Q: What does ωB97X-D3(BJ) give for gaseous Pd(CO)4⁻ (doublet, in loosely held pieces, anion of: tetracarbonylpalladium)?
A: The shortest Pd-C distance is 1.935 Å.

Task: estimate the ωB97X-D3(BJ) result for gaseous Pd(allyl)(NH2) (name: (allyl)(amido)palladium).
Answer: shortest Pd-C distance (center to ligand) 2.065 Å, longest Pd-C distance (center to ligand) 2.167 Å, Pd-N distance 1.929 Å and N-Pd-allyl angle 163 degrees

Q: What does ωB97X-D3(BJ) give for gaseous Pd(allyl)(NH2)⁻ (doublet, anion of: (allyl)(amido)palladium)?
A: The shortest Pd-C distance (center to ligand) is 2.122 Å, the longest Pd-C distance (center to ligand) is 2.390 Å, the Pd-N distance is 2.045 Å and the N-Pd-allyl angle is 164 degrees.

Task: estimate the ωB97X-D3(BJ) result for gaseous Pd(allyl)2⁻ (doublet, anion of: bis(allyl)palladium) (remark: the ion is at best metastable).
Answer: shortest Pd-C distance (center to ligand) 2.135 Å, longest Pd-C distance (center to ligand) 2.743 Å and allyl-Pd-allyl angle 166 degrees